First-principles data

orthorhombic lithium silver tantalum telluride (LiAg2TaTe4) in I222, no. 23 | r2SCAN+rVV10 | E_hull (compound itself excluded from the hull): 54 meV per atom
orthorhombic LiHS in Ama2, no. 40 | PBE | E_hull (compound itself excluded from the hull): -23 meV per atom | cohesive energy: 3.09 eV atom⁻¹
monoclinic manganese niobium sulfide (MnNb2S4) in Pc, no. 7 | r2SCAN+rVV10 | E_hull (compound itself excluded from the hull): 15 meV per atom
monoclinic Dy3Te2S3 in C2/m, no. 12 | r2SCAN | E_hull (compound itself excluded from the hull): 0 meV per atom
Ta4CrB3 in I4/mcm | r2SCAN | E_hull (compound itself excluded from the hull): 25 meV per atom | N(EF): 0.29 per eV per atom
orthorhombic potassium nickel phosphide (K2NiP2) in Cmcm, no. 63 | r2SCAN | E_hull (compound itself excluded from the hull): -37 meV per atom
monoclinic lanthanum cobalt oxide (LaCoO3) in P21/c, no. 14 | r2SCAN+U | E_hull (compound itself excluded from the hull): -28 meV per atom
trigonal lead magnesium selenide (PbMg2Se3) in P-3m1, no. 164 | r2SCAN+rVV10 | E_hull (compound itself excluded from the hull): 39 meV per atom
monoclinic Ba3Zr3O6N2 in C2/m, no. 12 | r2SCAN+rVV10 | E_hull (compound itself excluded from the hull): 29 meV per atom
tetragonal manganese beryllium silicide (Mn9Be5Si13) in I4mm, no. 107 | r2SCAN | E_hull (compound itself excluded from the hull): 12 meV per atom
orthorhombic KBOS in Ima2, no. 46 | r2SCAN+rVV10 | E_hull (compound itself excluded from the hull): 83 meV per atom
GaAlP2 in P63mc | r2SCANh | E_hull (compound itself excluded from the hull): 6 meV per atom
rhombohedral sodium copper sulfide (Na3Cu7S7) in R3m, no. 160 | r2SCAN | E_hull (compound itself excluded from the hull): 23 meV per atom | N(EF): 0.60 per eV per atom
triclinic Li4Ca3Si2N6 in P-1, no. 2 | r2SCAN | E_hull (compound itself excluded from the hull): 13 meV per atom
orthorhombic RhPd2Pt6 intermetallic in Immm, no. 71 | PBE | E_hull (compound itself excluded from the hull): 16 meV per atom
TlZnCl3 in Cmcm | r2SCAN+rVV10 | E_hull (compound itself excluded from the hull): 29 meV per atom
hexagonal thallium manganese selenide (TlMnSe2) in P63/mmc, no. 194 | r2SCAN | E_hull (compound itself excluded from the hull): 2 meV per atom
hexagonal cesium technetium telluride (CsTc3Te3) in P63/m, no. 176 | r2SCAN+rVV10 | E_hull (compound itself excluded from the hull): 24 meV per atom | N(EF): 0.30 per eV per atom
hexagonal lutetium vanadium antimonide (Lu6VSb2) in P-62m, no. 189 | r2SCAN | E_hull (compound itself excluded from the hull): -8 meV per atom | N(EF): 0.43 per eV per atom
tetragonal PbBiO2I in P4/mmm, no. 123 | HSE06 | E_hull (compound itself excluded from the hull): 23 meV per atom
trigonal iron niobium iodide (FeNbI6) in P-31m, no. 162 | r2SCAN+U+rVV10 | E_hull (compound itself excluded from the hull): 36 meV per atom
triclinic iron titanium oxide (FeTiO3) in P1, no. 1 | r2SCAN+U | E_hull (compound itself excluded from the hull): 38 meV per atom
tetragonal UPt2 intermetallic in I4/mmm, no. 139 | r2SCAN | E_hull (compound itself excluded from the hull): -45 meV per atom | N(EF): 0.56 per eV per atom
hexagonal ordered RbI0.8Br0.2 in P-6m2, no. 187 | r2SCAN+rVV10 | E_hull (compound itself excluded from the hull): 29 meV per atom | cohesive energy: 2.88 eV atom⁻¹